First-principles data

Within PBEsol (partly with r2SCAN force constants) + T-matrix and Boltzmann transport, Ir substituting for Si in 4H-SiC (4H structure, h site of the Si sublattice, defect charge +1, scattering by free carriers omitted, mean over directions) (remark: the same calculation in r2SCAN missed its lab check on dopants that give free carriers; the defect's scattering is probably a little low; from a small supercell, whose images affect the defect strongly; the force constants are rough) is found to have a lattice thermal conductivity at 300 K for a defect concentration of 1 × 10¹⁷ cm⁻³ of 419 W/(m K), a lattice thermal conductivity κL (300 K, 1e18 defects/cm³) of 386 W/(m K), a phonon thermal conductivity at 300 K and a defect density of 1 × 10¹⁹ cm⁻³ of 288 W/(m K) and a kph (300 K, defect conc. 1e20 cm⁻³) of 131 W/(m K). An interstitial Fe atom in AlN (q = +1, S = 3/2, n_def = 1×10²⁰ cm⁻³, without phonon–carrier scattering, orientational average) was studied in PBEsol (partly with r2SCAN force constants) + T-matrix and Boltzmann transport (remark: the same calculation in r2SCAN missed its lab check on dopants that give free carriers; the defect's scattering is probably a little low; leaves out scattering by the defect's spin or reorientation), where its lattice thermal conductivity κL at 300 K for a boundary mean free path of 20 nm equals 25.8 W/(m K), its lattice thermal conductivity κL at 300 K for a boundary mean free path of 100 nm equals 50.3 W/(m K) and its lattice thermal conductivity κL at 300 K for a boundary mean free path of 1000 nm equals 82.4 W/(m K).